Calculated properties

At the r2SCAN molecular dynamics level, the Sb PKA in GaSb [F-43m, cubic] (single 14.3 eV recoil along [-0.2 -1 -0.57] in a 144-atom cell at 0 K, 4-fold Ga coordination, launched 29° from the vector to a bonded neighbour, initial line of flight passing 1.3 Å from the Ga atom 2.3 Å ahead) shows an E_kin of the PKA at 865.62 fs of 0.57 eV. At the r2SCAN molecular dynamics level, a recoiling Mo atom in MoS2 (2H polytype, bonded to 6 S, 150-atom cell at 0 K, at r2SCAN+rVV10's lattice, kicked along [-0.32 1 -0.68 -0.47], 16° from pointing at a bonded neighbour, on a line that passes 0.7 Å from the S atom 2.3 Å ahead, one trajectory after a recoil of 22.6 eV) shows an E_kin of the PKA at 6.38 fs of 20.04 eV, an E_kin of the PKA at 10 fs of 16.28 eV, an E_kin of the PKA at 14.11 fs of 11.06 eV, an E_kin of the PKA at 20.18 fs of 6.24 eV, an E_kin of the PKA at 30.93 fs of 4.65 eV and an E_kin of the PKA at 45.97 fs of 4.73 eV.